When a neutral Si vacancy in stishovite (SiO2) [P42/mnm] (24-atom cell, Si-rich) is calculated with DFT-PBE (remark: doubtful: it includes the strain energy of another functional's geometry), the defect formation energy is 13.6 eV.
We ran revPBE on the (001) face of body-centered cubic niobium (slab thickness = 16.5 Å) and found that its calculated band gap is 0.0 eV. In experiments on bulk Nb (Im-3m), the band gap is 0 eV (a metal, no gap).
When the (001) face of rock-salt scandium antimonide (slab thickness = 5.9 Å) is calculated with RPBE (remark: doubtful), the density of states within about 0.2 eV of the Fermi level is 0.132 states/eV per atom.
When the (111) face of cuprite (cuprous oxide) (slab thickness = 10.0 Å) is calculated with DFT-PBE, the electron affinity is 4.4 eV. Measurements on Cu2O (cuprite, Pn-3m) find an electron affinity of 3.1 eV (300 K, approximate value).